formula, symmetry, case, theory, remark, result
SrPbTi2O6, Amm2, -, r²SCAN, -, lattice constant a 7.812 Å; lattice constant b 5.572 Å; lattice constant c 5.635 Å; density 6.587 g/cm³
Si5GeN8, "Cc, no. 9", -, revPBE+D3(BJ), doubtful, hole mass (harmonic mean over directions) 1.404 m_e
GaAl4N5, R3m, -, HSE06, -, calculated band gap 4.13 eV
CsCl-type RhIn, "Pm-3m, no. 221", -, MACE-MPA-0 (machine-learned potential), -, shear modulus (Hill average) 46.77 GPa; Young's modulus (Hill average) 126.5 GPa; elastic constant C11 172.8 GPa; elastic constant C12 127.1 GPa; elastic constant C44 75.25 GPa; Poisson's ratio (Hill average) 0.352
BaSrZr2O6, P4/mmm, -, rigid-ion Morse (force field), doubtful, energy relative to the Amm2 order 0.310 meV/atom
SnSiS2Se2, -, "atomically thin sheet, in-plane strain: +6%, biaxial", HSE06@PBE, doubtful, electron affinity 5.98 eV
Sc2InAlN4, I-4m2, -, PBEsol, -, volume 11.0 Å³/atom
WMo3Te8, "Pmm2, no. 25", -, LDA, -, calculated smallest direct gap 0.859 eV
IrPtSi2, "Pmn21, no. 31", uniaxial strain ε = -0.5% along [100], PBE, -, calculated band gap 0.00 eV
ZrIr4Zn, F-43m, at 1.5 GPa, LDA, -, volume 15.8 Å³/atom
MnPtNiGe, F-43m, -, PBEsol, -, energy of formation -0.23 eV/atom
InGaTeSe, "Ima2, no. 46", uniaxial strain ε = +2% along [100], MACE-MPA-0 (machine-learned potential), -, volume 29.7 Å³/atom
Zr2S3Se, "Imm2, no. 44", -, MACE-MPA-0 (machine-learned potential), -, bulk modulus 29 GPa
PtPdSi2, "Pmc21, no. 26", "(010) biaxial strain, ε = +1.2%", r²SCAN, -, "density of states within about 0.2 eV of the Fermi level 0.235 states/eV per atom; energy relative to the unstrained cell 3.502 meV/atom; mean in-plane stress, positive in tension 2.957 GPa"
TiV3O8, "Pmmm, no. 47", -, PW91, doubtful: it includes the strain energy of another functional's geometry, energy relative to the Immm order 2.458 meV/atom
ScTlMo2O8, "P-3m1, no. 164", uniaxial strain ε = +2.4% along [0001], PBEsol, -, lattice constant a 5.790 Å; lattice constant c 7.523 Å; density 4.328 g/cm³; mean distance to the nearest neighbour 1.890 Å; shortest distance from Mo to its first shell of neighbours 1.727 Å; longest distance from Mo to its first shell of neighbours 1.782 Å
Sn3Si2GeO12, P1, -, mBJ, -, mean electron mass 0.68 m_e
AuInSeTe, "P3m1, no. 156", at p = 6 GPa, HSE06, -, calculated band gap 0.00 eV
Pt2PdNiSi4, Pm, -, PBE, -, energy of formation -0.60 eV/atom
Cd3ZnPbSeTe4, C222, -, PBE, doubtful: the gap is so narrow that the bands may be inverted, mean electron mass 0.21 m_e
WVO4, "I-4m2, no. 119", at p = 5 GPa, PBEsol, -, lattice constant a 3.848 Å; lattice constant c 8.067 Å; density 8.309 g/cm³; mean distance to the nearest neighbour 1.924 Å; mean distance from the V site to its 6 nearest neighbours 1.959 Å
Sr2HgB2O6, R-3m, -3% biaxial strain in the (0001) plane, PBE, -, calculated smallest direct gap 1.135 eV
SrCaTi2O6, "P4/mmm, no. 123", -, rigid-ion Morse (force field), -, elastic constant C44 122.0 GPa; Poisson's ratio (Hill average) 0.259; longitudinal speed of sound in a polycrystal 8.220 km/s; transverse speed of sound in a polycrystal 4.688 km/s; elastic Debye temperature 682.7 K
Ni2GaSb, "Pmn21, no. 31", -, PBEsol, -, lattice constant a 3.666 Å; lattice constant b 5.512 Å; lattice constant c 5.834 Å; density 8.701 g/cm³; mean distance to the nearest neighbour 2.421 Å